| Crystal | System | Theory | Remark | Result |
|---|---|---|---|---|
| freestanding (110)-oriented tetragonal HfO<sub>2</sub> (P42/nmc) thin film with a thickness of 2 cation layers | orientation given for a 3.6 × 3.6 × 5.2 Å bulk cell, top and bottom each with 2 × (O exchanged for 2 F) per 26 Å² | r2SCAN+rVV10 | not checked against measurements; the film left that phase as it relaxed, and what it became depends on the search | average cation Bader charge in cation layer 1 from the surface (averaged over both surfaces) 2.76 e |
| free-standing (001) slab of polar orthorhombic (Pca21) Hf<sub>0.5</sub>Zr<sub>0.5</sub>O<sub>2</sub> with 6 cation layers | polar axis along c, alternating Hf/Zr layers, 1 F⁻ added to the positive face and 1 F substituted for O on the negative face per 1×2 cell (53 Å²) | r2SCAN+rVV10 | not checked against measurements | cation Bader charge averaged over cation layer 1 (layer 1 at the positive polar face) 2.62 e; cation Bader charge averaged over cation layer 2 (layer 1 at the positive polar face) 2.66 e; cation Bader charge averaged over cation layer 3 (layer 1 at the positive polar face) 2.66 e; cation Bader charge averaged over cation layer 4 (layer 1 at the positive polar face) 2.67 e; cation Bader charge averaged over cation layer 5 (layer 1 at the positive polar face) 2.67 e; cation Bader charge averaged over cation layer 6 (layer 1 at the positive polar face) 2.61 e |
| free-standing (-101) slab of monoclinic (P21/c) ZrO<sub>2</sub> with 3 cation layers | zero adsorbate coverage | r2SCAN+rVV10 | not checked against measurements; the film left that phase as it relaxed, and what it became depends on the search | average cation Bader charge in cation layer 1 from the surface (averaged over both surfaces) 2.60 e; average cation Bader charge in cation layer 2 from the surface (averaged over both surfaces) 2.65 e |